DFT results

GGA-PBEsol gives the band of the O-H stretch of OH bonded to Si (one mode per cell) at the reacting site after the step Ta-O-H* + HfCl4 → Ta-O-HfCl3* + HCl (earlier: TaCl5 binds at O-H and loses Cl as HCl, then H2O replaces the grafted group's Cl with OH, releasing HCl (four times)) on α-cristobalite SiO<sub>2</sub>(101) slab bearing 4.9 single silanols (≡Si-OH) per square nanometer of surface (supercell cross-section 1.6 nm²) (remark: the product may have lower forms) a d<sub>avg</sub> of the bonds involved in the stretching mode of 0.976 Å.